Computed values

Crystal  Symmetry  Case  Functional  Remark  Substitution energy E_sub [eV]
MgCd5Se6  R3  As substituting for Se (site 2 of 4), 1 in 12  PBEsol+D3(BJ)  doubtful: it includes the strain energy of another functional's geometry  2.11
OsCd2C6N6  No. 162  S at the N position (SN), 1 in 18  r2SCAN meta-GGA  -  2.37
FePt3  No. 123  Ir at the Pt position (IrPt) (site 2 of 2), 1 in 24  DFT (PBEsol)  -  0.41
TiW6  R-3m  Hf substituting for Ti, 1 in 4  optPBE-vdW  doubtful: it includes the strain energy of another functional's geometry  0.53
SrMg9Y2  No. 12  Cd at the Mg position (CdMg) (site 2 of 3), 1 in 27  optB88-vdW  doubtful: it includes the strain energy of another functional's geometry  -0.32
Sc5TeSe5  No. 2  Cl at the Se position (ClSe) (site 3 of 3), 1 in 15  optB88-vdW  doubtful: it includes the strain energy of another functional's geometry  0.14
pyrochlore-type La2Zr2O7  -  P at the O position (PO) (next to 4 La), 1 in 28  optB88-vdW  doubtful: it includes the strain energy of another functional's geometry  10.20
TaW2Mo  No. 123  Hf at the Ta position (HfTa), 1 in 8  vdW-DF2  doubtful: it includes the strain energy of another functional's geometry  0.32
SrN  C2/m  P substituting for N (6-fold site), 1 in 16  HSE06 hybrid DFT  doubtful: it includes the strain energy of another functional's geometry  -0.73
stannite Cu2ZnSnSe4  -  Pd at the Sn position (PdSn), 1 in 4  r2SCAN+D3(BJ)-ATM  doubtful: it includes the strain energy of another functional's geometry  1.43
Cr3Al  No. 223  Pb at the Al position (PbAl), 1 in 8  BLYP  doubtful: it includes the strain energy of another functional's geometry  3.41
TaSn2  No. 153  Pb at the Sn position (PbSn), 1 in 18  r2SCAN+SOC  doubtful: it includes the strain energy of another functional's geometry  0.76
Hf2Ti2Al3  Cmmm  Zr substituting for Hf, 1 in 8  DFT (PBEsol)  -  -0.05
Ni9Ge2As  No. 123  Si at the Ge position (SiGe), 1 in 8  r2SCAN meta-GGA  -  -0.73
Y5CuTe4  No. 87  Ag at the Cu position (AgCu), 1 in 4  MACE-MPA-0 (machine-learned potential)  -  -0.05
InGa4Al3P8  P-42m  Ge substituting for P (next to 1 Al, 2 Ga and 1 In), 1 in 16  r2SCAN meta-GGA  doubtful  1.89
Ti2TaNbC4  P4mm  Sc substituting for Ti (site 1 of 2), 1 in 8  r2SCAN+SOC  doubtful: it includes the strain energy of another functional's geometry  0.46
Y3IrPd2Al3  P31m  Pt substituting for Pd, 1 in 6  DFT (PBEsol)  -  -0.75
InBi  No. 129  Hf at the In position (HfIn), 1 in 16  HSE06 hybrid DFT  doubtful  0.40
Sr2OI2  Ibam  S substituting for I, 1 in 12  DFT (PBEsol)  -  2.07
As2Se3  No. 12  C at the As position (CAs) (3-fold site), 1 in 12  DFT-LDA  doubtful: it includes the strain energy of another functional's geometry  3.51
La3CuGeS7  No. 173  Bi at the S position (BiS) (site 2 of 3), 1 in 14  r2SCAN meta-GGA  -  4.33
Y2Fe3Si  No. 194  Gd at the Y position (GdY), 1 in 12  DFT (PBEsol)  -  0.15
Ag2B2S3Se  No. 5  As at the S position (AsS) (site 2 of 2), 1 in 12  DFT (PBEsol)  -  1.65